DFT results

Q: What does ωB97X-D3(BJ) give for gaseous Ni(CO)2(PMe3)⁺ (doublet, cation of: dicarbonyl(trimethylphosphine)nickel)?
A: The shortest Ni–C bond length (central atom to ligand) is 1.927 Å, the maximum Ni–C distance (central atom to ligand) is 1.941 Å, the R_Ni–P is 2.284 Å, the bond angle ∠(C–Ni–C) is 102 deg, the smallest ∠(C–Ni–P) is 103 deg and the θ_max(C–Ni–P) is 155 deg.

Task: estimate the ωB97X-D3(BJ) result for gaseous Ni(CO)3(SMe2)⁺ (doublet, cation of: tricarbonyl(dimethyl sulfide)nickel).
Answer: shortest Ni–C bond length (central atom to ligand) 1.947 Å, maximum Ni–C distance (central atom to ligand) 1.974 Å, R_Ni–S 2.285 Å, θ_min(C–Ni–C) 101 deg, largest carbon–nickel–carbon bond angle 121 deg and smallest ∠(C–Ni–S) 103 deg

Q: What does ωB97X-D3(BJ) give for gaseous Ni(MeCp)2⁻ (doublet, anion of: bis(methylcyclopentadienyl)nickel)?
A: The shortest Ni–C bond length (central atom to ligand) is 2.070 Å, the maximum Ni–C distance (central atom to ligand) is 2.738 Å and the MeCp-Ni-MeCp angle is 173 degrees.

Q: What does ωB97X-D3(BJ) give for gaseous Ni(CO)3(NH3)⁻ (doublet, in loosely held pieces, anion of: amminetricarbonylnickel)?
A: The minimum interatomic separation between Ni and C is 1.768 Å and the R_Ni–N is 3.631 Å.

Q: What does ωB97X-D3(BJ) give for gaseous NiCp2⁺ (doublet, cation of: bis(cyclopentadienyl)nickel) (remark: a structure keeps a stray imaginary mode)?
A: The shortest Ni–C bond length (central atom to ligand) is 2.057 Å, the maximum Ni–C distance (central atom to ligand) is 2.126 Å and the ∠(Cp_cent–Ni–Cp_cent) is 180 deg.

Task: estimate the ωB97X-D3(BJ) result for gaseous Ni(CO)3(NMe3)⁻ (doublet, in loosely held pieces, anion of: tricarbonyl(trimethylamine)nickel).
Answer: minimum interatomic separation between Ni and C 1.770 Å and R_Ni–N 4.607 Å

Q: What does ωB97X-D3(BJ) give for gaseous Ni(CO)3(N2)⁻ (doublet, in loosely held pieces, anion of: tricarbonyl(dinitrogen)nickel)?
A: The minimum interatomic separation between Ni and C is 1.767 Å and the minimum interatomic separation between Ni and N is 4.106 Å.

Task: estimate the ωB97X-D3(BJ) result for gaseous Ni(CO)2(CNMe) (name: dicarbonyl(methyl isocyanide)nickel).
Answer: shortest Ni–C bond length (central atom to ligand) 1.788 Å, maximum Ni–C distance (central atom to ligand) 1.864 Å and bond angle ∠(C–Ni–C) 120 deg

Q: What does ωB97X-D3(BJ) give for gaseous Ni(MeCp)(allyl) (name: (allyl)(methylcyclopentadienyl)nickel)?
A: The shortest Ni–C bond length (central atom to ligand) is 1.939 Å, the maximum Ni–C distance (central atom to ligand) is 2.174 Å and the MeCp-Ni-allyl angle is 176 degrees.

Task: estimate the ωB97X-D3(BJ) result for gaseous Ni(C2Me2)(CO)2⁻ (doublet, anion of: (2-butyne)dicarbonylnickel) (remark: more diffuse functions might bind the anion more; the ion is at best metastable).
Answer: shortest Ni–C bond length (central atom to ligand) 1.778 Å, maximum Ni–C distance (central atom to ligand) 1.934 Å, bond angle ∠(C–Ni–C) 112 deg and C-Ni-C2Me2 angle 124 degrees